DFT results

According to a collision-limit estimate on ωB97M(2)//PBE0-D3(BJ), the gas-phase reaction IrCp(vtms)(CO) → IrCp(vtms) + CO (vtms: vinyltrimethylsilane) (remark: not checked against measurements) has a maximum possible log10 k∞ at 200 °C, k∞ in s⁻¹ of -5.6, a maximum possible log10 k∞ at 300 °C, k∞ in s⁻¹ of -1.6 and a maximum possible log10 k∞ at 400 °C, k∞ in s⁻¹ of 1.3.

According to HSE06 ΔSCF on r²SCAN+rVV10 geometries, a Si atom (bonded to N and 3 C) of intact adsorbed SiMe3(NMe2) on hydroxylated monoclinic ZrO₂(-111) surface (4.5 bridging OH/nm²) (surface coverage 0.75 nm⁻²) (remark: its lab check passed, but had no case like this; a bond of the surface opens) has a Si 2p3/2 binding energy (referenced to the vacuum level of the adsorbate-free surface, calibrated to one measured line) of 105.66 eV.

At the optB88-vdW//rev-vdW-DF2 level, adsorbed cyclo[CH₂CH₂CH₂CH₂CH] on the Ru/Si-terminated CsCl-type RuSi(110) surface (remark: the same calculation in rev-vdW-DF2 missed its lab check) shows a formation energy relative to CH₄(g) and H₂(g) of 3.58 eV.

According to ωB97M-V without VV10//ωB97X-D3(BJ), gaseous GeH3(OMe) (name: methoxygermane) has a magnitude of the dipole moment of 1.20 D.

According to RPBE-D3//r²SCAN+rVV10, CF₂ on the pristine bixbyite Y₂O₃ (111) surface (undissociated, 0.52 molecules/nm²) (remark: not checked against measurements; at best metastable, as a reacted form is lower in r2SCAN+rVV10) has an energy of adsorption, negative when adsorption is favorable of -1.71 eV.

According to PBEsol ΔSCF on r²SCAN+rVV10 geometries, a Si atom (in H4NSi3; bonded to 2 H and N, and to Ru of the surface) of reacted trisilylamine (split into H4NSi3 (on Al and Ru) and 5 × H (on Ru)) on pristine RuAl(110) (surface coverage 1.00 nm⁻²) (remark: not checked against measurements; other products may be lower) has a Si 2p3/2 CLS (reference: Si bonded to 3 H and N in SiH₃(NSi₂H₆) gas, WF of the adsorbate-free surface added) of -2.90 eV.

At the harmonic transition-state theory on rev-vdW-DF2 level, SiF₂(a) → SiF(a) + F(a) on the Si-terminated (111) face of TiSi₂, Strukturbericht C54 (remark: this method missed its lab check on barriers; the surface itself rearranges) shows a log10 of the forward rate constant in s⁻¹ at 200 °C of 2.9, a log10 of the forward rate constant in s⁻¹ at 300 °C of 4.5, a log10 of the forward rate constant in s⁻¹ at 400 °C of 5.6, a log10 of the reverse reaction rate per site in s⁻¹ at unit coverages and 300 °C of 8.5 and a log10 of the reactive uptake coefficient per gas-surface collision at T = 300 °C of 0.0.

At the optB88-vdW//r²SCAN+rVV10 level, 3-hexyne adsorbed on Si(100)-(2×1) with two H per dimer, one on each dimer atom (simulation cell cross-section 1.18 nm²) (remark: not checked against measurements) shows an adsorption energy for molecular (undissociated) adsorption, negative if favourable of -0.51 eV.